DFT results

a-Al₂O₃ with a surface OH coverage of 7.2 per nm², 1,2,4-triazole adsorbed, 1.11 nm² cell, gas at 10 Pa; transition-state theory on rev-vdW-DF2//r2SCAN+rVV10 (remark: not checked against measurements; includes a surface proton's move; one patch of a glass that a learned potential made; the slab has a lower form); log10(equilibrium coverage) of the molecularly adsorbed species at 250 °C, as a fraction of sites and with reactions neglected -0.6
a-SiO₂ with a surface OH coverage of 4.1 per nm², BCl3 adsorbed, 1.45 nm² cell, gas at 10 Pa; transition-state theory on r2SCAN+rVV10 (remark: not checked against measurements; one patch of a glass that a learned potential made; the slab has a lower form); log10(equilibrium coverage) of the molecularly adsorbed species at 250 °C, as a fraction of sites and with reactions neglected -5.4
bare Cu(111) slab, tetrakis(dimethylamido)hafnium adsorbed on a full inhibitor layer of CF3COOH (bound by CF3COOH → C2O2F3* + ½ H2; 6.1 per nm²), 1.48 nm² cell, gas at 10 Pa; transition-state theory on r2SCAN+rVV10 (remark: not checked against measurements; the adsorbed precursor is ionized, so this holds only at about one per cell; with estimated vibrations); log10(equilibrium coverage) of the molecularly adsorbed species at 250 °C, as a fraction of sites and with reactions neglected -6.4
bare Mo(110) slab, MoCl5 adsorbed on a full inhibitor layer of 1,2,4-triazole (bound by triazole → C2H3N3*; 2.6 per nm²), 1.54 nm² cell, gas at 10 Pa; transition-state theory on optB88-vdW//r2SCAN+rVV10 (remark: not checked against measurements; with estimated vibrations); log10(equilibrium coverage) of the molecularly adsorbed species at 400 °C, as a fraction of sites and with reactions neglected 0.0
bare W(110), MoCl5 adsorbed on a full inhibitor layer of acetic acid (bound by AcOH → C2H3O2* + ½ H2; 7.4 per nm²), less one molecule per cell,, 1.48 nm² cell, gas at 10 Pa; transition-state theory on rev-vdW-DF2//r2SCAN+rVV10 (remark: not checked against measurements; each molecule is taken to wait as the bound ion; the adsorbed precursor is ionized, so this holds only at about one per cell; with estimated vibrations); log10(equilibrium coverage) of the molecularly adsorbed species at 400 °C, as a fraction of sites and with reactions neglected -1.4
hydroxylated monoclinic ZrO₂(-111) facet bearing 4.5 bridging OH groups per square nanometer, HfCl4 adsorbed on a full inhibitor layer of ethanol (bound by EtOH + OH* → C2H5O* + H2O; 4.5 per nm²), less one molecule per cell,, 1.33 nm² cell, gas at 10 Pa; transition-state theory on optB88-vdW//r2SCAN+rVV10 (remark: not checked against measurements; with estimated vibrations); log10(equilibrium coverage) of the molecularly adsorbed species at 250 °C, as a fraction of sites and with reactions neglected 0.0
bare Ru(0001) slab, bis(cyclopentadienyl)ruthenium adsorbed on a full inhibitor layer of butanethiol (bound by BuSH → C4H9S* + ½ H2; 5.7 per nm²), less one molecule per cell,, 1.57 nm² cell, gas at 10 Pa; transition-state theory on rev-vdW-DF2//r2SCAN+rVV10 (remark: not checked against measurements; with estimated vibrations); log10(equilibrium coverage) of the molecularly adsorbed species at 250 °C, as a fraction of sites and with reactions neglected -9.0
amorphous Si3N4 with 4.3 NH2 and 4.3 NH per nm², HfCl4 adsorbed on a full inhibitor layer of benzenethiol (bound by PhSH + NH2* → C6H5S* + NH3; 3.4 per nm²), 1.16 nm² cell, gas at 10 Pa; transition-state theory on optB88-vdW//r2SCAN+rVV10 (remark: not checked against measurements; one patch of a glass that a learned potential made; the slab has a lower form; with estimated vibrations); log10(equilibrium coverage) of the molecularly adsorbed species at 250 °C, as a fraction of sites and with reactions neglected -7.8
bare (100) face of TiN, bis(ethylbenzene)molybdenum adsorbed on a full inhibitor layer of butylphosphonic acid (bound by BuPO3H2 → PC4H10O3* + ½ H2; 5.6 per nm²), less one molecule per cell,, 1.78 nm² cell, gas at 10 Pa; transition-state theory on r2SCAN+rVV10 (remark: not checked against measurements; its electronic state is in doubt; with estimated vibrations); log10(equilibrium coverage) of the molecularly adsorbed species at 250 °C, as a fraction of sites and with reactions neglected -9.8
a-HfO₂ with a surface OH coverage of 6.7 per nm², tetrakis(dimethylamido)hafnium adsorbed on a full inhibitor layer of methanesulfonic acid (bound by MeSO3H + OH* → CH3SO3* + H2O; 4.2 per nm²), less one molecule per cell,, 1.19 nm² cell, gas at 10 Pa; transition-state theory on HSE06-D3(BJ)//r2SCAN+rVV10 (remark: not checked against measurements; one patch of a glass that a learned potential made; the reference layer relaxed to a lower form; with estimated vibrations); log10(equilibrium coverage) of the molecularly adsorbed species at 250 °C, as a fraction of sites and with reactions neglected -6.2